{"formula": "amorphous SiO2 with 4.1 OH per nm²", "case": "reaction O-H* + Mo(NMe2)4 → O-Mo(NMe2)3* + HNMe2 (Mo(NMe2)4 = tetrakis(dimethylamido)molybdenum) at a full inhibitor layer of (dimethylamino)trimethylsilane (bound by SiMe3(NMe2) + H* → SiC3H9* + C2H7N; 2.8 per nm²), 1.45 nm² cell", "xc": "ωB97M-V//r2SCAN+rVV10", "remark": "not checked against measurements; from a constrained structure, not a true saddle; one patch of a glass that a learned potential made; the slab has a lower form", "transition-state energy (relative to the separated reactants) [eV]": 1.69, "activation barrier (from the adsorbed state) [eV]": 2.31}